Calculated properties

Crystal & Space group & Method & Remark & Debye temperature (elastic) [K] & experiment \\
\hline
In5GaAs6 & Cm & SevenNet-l3i5+D3(BJ) (machine-learned potential) & - & 222.2 & - \\
BiNbO4 & I41/amd & PBEsol & - & 306.9 & - \\
MgZnSnGeO6 & R3 & SevenNet-l3i5 (machine-learned potential) & - & 476.8 & - \\
Ga4AlSb5 & Imm2 & PET-MAD-S 1.6 (machine-learned potential) & - & 247.8 & - \\
In3GaSb4 & Cm & PET-OMat-S (machine-learned potential) & - & 186.9 & - \\
B2SbAs & P-4m2 & PET-OMAD-S (machine-learned potential) & - & 498.2 & - \\
zinc-blende SnSi & - & PET-OMat-S (machine-learned potential) & - & 312.7 & - \\
Ga4AlP4As & Cm & PET-OMat-S+D3(BJ) (machine-learned potential) & - & 413.1 & - \\
LaZnPt4 & Cmmm & SevenNet-l3i5 (machine-learned potential) & - & 204.1 & - \\
GaAl2B5N8 & Pm & PET-OMAD-S (machine-learned potential) & - & 1109 & - \\
SnGe4Si & Imm2 & PET-OMat-S (machine-learned potential) & - & 312.1 & - \\
2H-SiC & P6_3mc & PBEsol & - & 1140 & SiC (adamantine): Debye temperature = 1185 K (single crystal) \\
In2GaAlSb4 & Pmm2 & PBEsol & - & 219.8 & - \\
Mn3Pd3Si2Ge & P-6 & MACE-MPA-0 (machine-learned potential) & - & 359.7 & - \\
Hf2NbZr2N5 & C2/m & SevenNet-0 (machine-learned potential) & - & 456.8 & - \\
Ti2GeSiO8 & C2 & rigid-ion Morse (force field) & doubtful & 463.3 & - \\